Simulation summary

crystal & case & theory & remark & transition-state energy (relative to the separated reactants) [eV] & activation barrier (from the adsorbed state) [eV] \\
\hline
methylated amorphous SiO2 (a model of SiOCH), with 2.8 Si-CH3 and 1.4 OH per nm² & reaction [C5H15N2Si]* + Ru(tmm)(CO)3 → [C5H15N2Si]Ru(tmm)(CO)2* + CO (Ru(tmm)(CO)3 = tricarbonyl(trimethylenemethane)ruthenium) at a full inhibitor layer of tris(dimethylamino)(methyl)silane (bound by SiMe(NMe2)3 + H* → SiC5H15N2* + C2H7N; 0.7 per nm²), 1.45 nm² cell & HSE06-D3(BJ)//r²SCAN+rVV10 & not checked against measurements; an unconfirmed saddle; one patch of a glass that a learned potential made; the slab may have a lower form & 1.51 & 2.14 \\